Computed values

Q: What does r²SCAN give for WAl<sub>3</sub>B<sub>8</sub> in P6/mmm?
A: The formation energy is -0.01 eV per atom.

Task: estimate the r²SCAN result for BaPbSc<sub>2</sub>O<sub>5</sub> in P4mm.
Answer: formation energy -2.96 eV per atom